DFT results

NiCu4P2 (Ibam, orthorhombic) was studied in r2SCAN+rVV10, where its volume per atom equals 11.8 Å^3/atom. Within r2SCAN+U, Lu2NiFeO6 (P21/c) is found to have a volume per atom of 10.7 Å^3/atom. V5Cr2B12 (Immm, orthorhombic) was studied in r²SCAN, where its volume per atom equals 7.9 Å^3/atom. Co3NiAlSi3 (R3, rhombohedral) was studied in r²SCAN, where its volume per atom equals 10.9 Å^3/atom. Within r²SCAN, Mg2BeO3 (Pm, monoclinic) is found to have a volume per atom of 8.5 Å^3/atom. Within r2SCAN+rVV10, AuZn2Bi (P6_3/mmc, hexagonal) is found to have a volume per atom of 21.7 Å^3/atom. Within r2SCAN+rVV10, Ni3GeS5 (R-3m, rhombohedral) is found to have a volume per atom of 16.0 Å^3/atom. Within r2SCAN+rVV10, GaSnO2 (P6_3/mmc, hexagonal) is found to have a volume per atom of 12.8 Å^3/atom. Within r²SCAN, Ba7Gd3Y3PtTe12 (R3, rhombohedral) is found to have a volume per atom of 37.9 Å^3/atom. FeSbO4 (P-42_1m, tetragonal) was studied in r2SCAN+U, where its volume per atom equals 11.1 Å^3/atom. Ni2HfZrS6 (P-3m1, trigonal) was studied in r2SCAN+rVV10, where its volume per atom equals 18.9 Å^3/atom. Sr2Gd2Lu2NiTe5 (Cm, monoclinic) was studied in r²SCAN, where its volume per atom equals 31.3 Å^3/atom.